Calculated properties

r²SCAN ΔSCF predicts that an O atom (bonded to 1 Si at 1.60 Å and 1 Al at 1.72 Å with an angle of 123°; bonded to the added Al; 4.2 Å into the amorphous SiO2 from the electrode's outer plane) at Al on Si's site (3.0 Å into the amorphous SiO2 from the electrode's outer plane) in a stack of W(110)/a-SiO₂/W(110) (+1.8 O/nm²) (remark: atoms' shifts narrowly missed their lab check; one small model of the interface; the stack has a lower, rebuilt form; includes a wider rearrangement of the stack; the shift's zero is unsure by a few tenths of an eV) has an O 1s BE shift (reference: mean peak position in defect-free amorphous SiO₂, 3–5.5 Å from the metal) of -1.29 eV.

harmonic transition-state theory on optB88-vdW//rev-vdW-DF2 predicts that the reaction TaCp(NH)* → TaCpN* + H* on N-terminated ε-TaN(10-11) (remark: the same calculation in rev-vdW-DF2 missed its lab check on barriers; the barrier may be too low, as DFT didn't follow the whole path) has a log10(kf/s⁻¹) at 200 °C of 6.5, a log10(kf/s⁻¹) at 300 °C of 7.7, a log10(kf/s⁻¹) at 400 °C of 8.5 and a lg(k_rev/s⁻¹) at 300 °C, site-normalised, unit coverages of 0.6.

r²SCAN predicts that MgZnO2 (Pmc21) with Mo on 12.5% of the Zn sites (2.6×10²¹ cm⁻³) (ordered alloy, periodic array of neutral dopants, at the undoped r2SCAN lattice, site symmetry m, no spin-orbit coupling) (remark: not checked against measurements; the host is distorted throughout the cell; another form is close in energy, and other methods may prefer it; the conduction band edge is ill-defined) has a ΔE on doping of the lowest split CBM level (minority spin) of -1.445 eV, a weight of the conduction band minimum (CBM) state in its lowest split level, minority spin of 33 %, a dopant-induced shift ΔE of the second-lowest sublevel of the minority-spin conduction-band edge of 1.206 eV, a minority-spin spectral weight of the second-lowest level of the split conduction band edge of 40 %, a doping-induced shift of the third-lowest level into which the conduction band edge splits, minority spin of 1.890 eV and a w3 of the split conduction band minimum (minority spin) of 11 %.

RPBE on r²SCAN geometries predicts that one impact of a neutral 35 eV Ar atom on bare Ru(0001) surface (launched straight down at a 0 K slab, toward a spot 0.1 Å from the highest Ru atom, on a line 0.10 Å from a top Ru and 1.48 Å from another Ru 2.0 Å below the top) (remark: not checked against measurements; not converged with the k-mesh; one trajectory, not a mean) has a permanent energy change of the relaxed substrate and any sputtered or scattered species at rest, referenced to the unbombarded substrate and free projectile of 2.55 eV.

r²SCAN predicts that a complex of one oxygen vacancy and 2 hydrogen atoms near the interface of HfO₂ on Si(001) (located 1.1 Å into the amorphous HfO₂ film from interface 1, the upper (001) silicon surface) (remark: one site in one model; not checked against measurements) has a binding energy (positive if bound) relative to 2 separate atoms of interstitial H 6.9 Å into the amorphous HfO2 (Fermi level at the VBM of Si) of 0.57 eV, a binding energy (positive if bound) relative to 2 separate atoms of interstitial H 6.9 Å into the amorphous HfO2 (Fermi level at mid-gap of Si) of 0.57 eV and a binding energy (positive if bound) relative to 2 separate atoms of interstitial H 6.9 Å into the amorphous HfO2 (Fermi level at the CBM of Si) of 0.78 eV.

r²SCAN gives the recoil ejection of TiCl from the surface of clean TiN(100) surface after addition of 8.4 Cl/nm² (center-of-mass impulse on TiCl along the outward normal, with its Ti atom 2.21 Å below the highest atom and 5 Ti-N bonds to the substrate, cell area 0.71 nm², T = 0 K) (remark: not checked against measurements) a frozen-geometry removal energy E_rem of neutral TiCl of 7.90 eV.

r²SCAN+rVV10 gives a surface O atom (bonded to H and 2 Zr; donating an H bond to O; 0.1 Å above the adsorbate-free surface's top heavy atom) beside reacted EtOH (split into C2H5O (on Zr) and H (on O)) on bare monoclinic ZrO2(001) (coverage 0.93 per nm²) (remark: the surface is metastable, as it has a lower form; other products may be lower) a d_O-H of 0.97 Å, an O-Zr bond length (min) of 2.09 Å, a longest O–Zr bond length of 2.22 Å and a H-to-acceptor separation in the H bond donated to oxygen of 1.98 Å.

rev-vdW-DF2 gives the reaction Ir(EtCp)(chd)* + O* → Ir(cyclo[C(CH2CH2)CHCHCHCH])(chd)* + OH* on Ir(100) (chd: 1,3-cyclohexadiene) a length of the breaking C-H bond in the transition state of 1.37 Å, a forming H-O bond distance at the TS of 1.35 Å, a rigid-slab imaginary frequency at the first-order saddle point, given as a positive number of 1506 cm^-1, a net QTAIM charge on the adsorbate in the transition state of -0.54 e and a ΔZPE‡ (forward) of -0.22 eV.

r²SCAN predicts that the recoil ejection of Mo from the surface of monolayer of MoS2, then modified (S replaced by Cl: 2.9 per nm²) (kick along the outward normal to the Mo atom, which has 4 Mo-S and 2 Mo-Cl bonds to the surface and lies 1.90 Å below the highest atom, 1.40 nm² cell at 0 K) (remark: on a coarse k-mesh that may miss the band edges) has a computed electronic band gap of the surface slab before the recoil impulse of 0.36 eV.

r²SCAN on HSE06 geometries gives a Si-on-Al substitution paired with a Be-on-Al substitution in wurtzite AlN (space group P6₃mc) (charge +1, spin 1/2, about Cs symmetry, nucleus: N with 4 Al at 1.89 Å, 2.89 Å from the atom with the most spin) (remark: in a test radical the isotropic part was over 25% off the all-electron value) an isotropic part of the nitrogen-14 hyperfine tensor of 4.55 MHz and a nitrogen-14 anisotropic hyperfine parameter (A∥ − a)/2 of 2.88 MHz.

r²SCAN with HSE06 band edges predicts that a W-on-Hf substitution in monoclinic HfO₂ (remark: spin-orbit coupling matters here, and is left out; less sure for a partly filled d or f shell; the host's gap may be too narrow) has a (-/3-) thermodynamic transition level above the valence band edge of 5.23 eV and a (-/3-) thermodynamic transition level below the conduction band edge of 0.46 eV.

r²SCAN+rVV10 gives t-KNbO₃(001) (space group P4mm) between TiN(001) electrodes in short circuit (17 cation planes thick, ending in KO, rock-salt TiN strained to fit the film, started as one domain) (remark: not checked against measurements) a minimum principal strain of the electrode matched to the film (tensile positive) of -6.0 % and a principal strain ε_max of the electrode constrained to the film lattice (negative if compressive) of -6.0 %.